G0W0@ωB97X-D3(BJ)//ωB97X-D3(BJ) predicts that gaseous CuH2 (name: copper dihydride) (remark: not checked against measurements) has a binding energy of occupied level 7 (counted from the highest, with levels of like energy grouped) of 12.8 eV, a binding energy of occupied level 8 (counted from the highest, with levels of like energy grouped) of 13.5 eV and a binding energy of occupied level 9 (counted from the highest, with levels of like energy grouped) of 13.7 eV.
RPBE-D3//r2SCAN+rVV10 predicts that HfCp(NMe2)3 adsorbed on Si(111), with one Cl on each top Si atom (coverage 0.87 per nm², intact) (remark: not checked against measurements; the gap nearly closes, so it's sensitive to the cell and method) has an adsorption energy (negative if bound) of -0.57 eV.
r2SCAN predicts that the V_GaH_3 complex near the Al2SiO5/GaN(0001) interface (3.5 Å deep in GaN, interface 1, Ga-face (0001) GaN/Al2SiO5) (remark: one site in one model; this method missed its lab check) has a N-H bond length (charge state 0) of 1.022 Å, a harmonic N-H stretch wavenumber (charge state 0) of 3377 cm-1, an anharmonic N-H stretch wavenumber (charge state 0) of 3203 cm-1, a harmonic N-D stretch wavenumber (charge state 0) of 2468 cm-1 and an anharmonic N-D stretch wavenumber (charge state 0) of 2375 cm-1.
HSE06 gives vanadium (V, which isn't a vacancy) on Ga's site in β-Ga2O3 [C2/m] (in its lowest form at each charge) (remark: not checked against measurements) a transition level above valence band (+1/0) of 2.35 eV, a pressure coefficient of the transition level's height above the valence band (+1/0) of 16 meV/GPa and a pressure coefficient of the transition level's depth below the conduction band (+1/0) of 31 meV/GPa.
harmonic transition-state theory on optB88-vdW//rev-vdW-DF2 predicts that the reaction SiH4* → SiH3* + H* on Si-terminated CoSi2(111) precovered with 6.3 CH2CHCH2 per nm² (1.12 nm² cell) (remark: the same calculation in rev-vdW-DF2 missed its lab check on clean surfaces' barriers; the barrier may be too high, as the path starts above the reactants' lowest state; the surface itself rearranges; the layer rearranges into a higher form than its reference, and a lower one may exist; the search may have missed a lower arrangement of the layer; the barrier may be too low, as DFT didn't follow the whole path) has a log10 of the reaction probability per collision from the gas (300 °C, if the layer doesn't block it) of -19.2.
r2SCAN-D4/SMD//B3LYP-D4 gives the aqueous cleavage of the Ge-O bond of GeH(SiH3)2-OH (a cluster model of SiGe) by HF with H3O⁺ (3 further explicit waters, etchant at 1 mol/L, its parts already together, associative path) (remark: this method missed its lab check; a structure keeps a stray imaginary mode) a Gibbs energy of the reactant complex relative to the separated reactants (25 °C) of 13.6 kJ/mol.
HSE06 on r2SCAN geometries predicts that an O atom (bonded to 1 Ga and 3 Zn; 2.48 Å from the defect) at an O vacancy with one H 3.9 Å away (charge -1; as H on metal; the missing O was bonded to 1 In and 2 Ga; the metals nearest to the vacant site are In at 1.4 Å, Ga at 1.7 Å, Zn at 2.2 Å, Ga at 2.8 Å and Zn at 3.6 Å) in amorphous multicomponent oxide with In, Ga and Zn cations in a mole ratio of 1:2:1 (remark: such values missed their lab check; a learned potential made the glass; metals trap two of the electrons, and in HSE06 such forms are almost never as stable as charge +1; the sign means little, as η is near 1) has a quadrupole coupling C_Q of ¹⁷O of 2.44 MHz.
rev-vdW-DF2 predicts that the band of the Si-O stretch of OH bonded to Si (mixed with the motion of the slab's own bonds; bend of OH bonded to Si; 7 modes per cell) at the reacting site after the step Sn-O-H* + HfCl4 → Sn-O-HfCl3* + HCl (earlier: SnCl4 binds at O-H and loses Cl as HCl, then H2O replaces the grafted group's Cl with OH, releasing HCl (three times)) on α-cristobalite SiO2(101) with 4.9 single silanols per nm² (1.6 nm² cell) (remark: such values missed their lab check in r2SCAN+rVV10; the product may have lower forms) has a harmonic wavenumber (intensity-weighted mean) of 932 cm-1.
CCSD(T)//ωB97X-D3(BJ) gives the gas-phase dissociative ionization e⁻ + CoCp(C2H4) → Co(C2H4)⁺ + Cp + 2 e⁻ (remark: not checked against measurements; spin-contaminated) a thermochemical threshold energy at 0 K of 10.52 eV.
harmonic transition-state theory on optB88-vdW//rev-vdW-DF2 gives the surface reaction CH2NH2* → CH2* + NH2* on η2 CuAl(001) (Al/Cu termination, b < c < a setting) (remark: the same calculation in rev-vdW-DF2 missed its lab check on barriers) a log10 of the forward rate constant in s⁻¹ (200 °C) of 0.2, a log10 of the forward rate constant in s⁻¹ (300 °C) of 2.8, a log10 of the forward rate constant in s⁻¹ (400 °C) of 4.7 and a log10 of the backward rate constant in s⁻¹ (300 °C, per site at unit coverages) of -3.1.
r2SCAN predicts that a Zn atom (bonded to 4 O; 3.40 Å from the defect) at interstitial H (charge +1; as a hydroxyl; nearest metals Ga at 2.6 Å, In at 2.7 Å, In at 2.7 Å, Ga at 3.0 Å and Zn at 3.4 Å) in amorphous InGaZnO4 (remark: not checked against measurements; a learned potential made the glass; includes a lasting rearrangement of the glass; without the cell's charged background, about 0.2 eV higher per unit of positive charge; with the core hole its sign may differ) has an initial-state Zn 1s binding-energy shift (relative to its element's mean in the defect-free film) of -0.09 eV and an initial-state Zn 1s binding-energy shift (relative to the same atom without the defect) of -0.12 eV.
r2SCAN gives an In atom (with a share of the trapped electrons; neighbours O at 2.15, 2.17 and 2.31 Å; nearest metal In at 2.99 Å; 1.66 Å from the defect) at an O vacancy with one H 2.5 Å away (charge -1; as H on metal; the missing O was bonded to 3 In; the metals nearest to the vacant site are In at 1.7 Å, In at 2.0 Å, In at 2.5 Å, In at 3.3 Å and In at 4.0 Å) in amorphous In2O3 (remark: such values missed their lab check, which had only other elements; a learned potential made the glass; it may ionize in a larger cell; metals trap two of the electrons, and in HSE06 such forms are almost never as stable as charge +1) a quadrupole coupling C_Q of ¹¹⁵In of -288 MHz and a field-gradient asymmetry η of 0.72.